DFT results

r²SCAN run on Cs₂RbBiF₆ (cesium rubidium bismuth fluoride) (Fm-3m) (remark: without LO-TO splitting) finished: highest phonon wavenumber at q = 0 (without LO–TO splitting) = 472 cm^-1
r²SCAN run on Zr₆CN₅ (P2/m) finished: DOS near E_F (about ±0.4 eV) = 0.298 states/eV per atom